Simulation summary

crystal  symmetry  system  functional  remark  principal ³¹P hyperfine value (smallest in size) [MHz]  principal ³¹P hyperfine value (middle in size) [MHz]  principal ³¹P hyperfine value (largest in size) [MHz]
zinc-blende InP  F-43m  P on In's site next to Si on In's site, charge +2, spin 1/2, about Cs symmetry, nucleus: P with 1 Si at 2.28 Å and 2 In at 2.62 Å, with the most spin  HSE06  the isotropic part lacks core polarization  629  641  994
GaP  -  O-for-P substitution complexed with a N-for-P substitution, charge 0, spin 1/2, about Cs symmetry, nucleus: P with 4 Ga at 2.36 Å, 6.02 Å from the atom with the most spin, mean of 2 alike  HSE06  the isotropic part lacks core polarization  33.0  33.8  47.9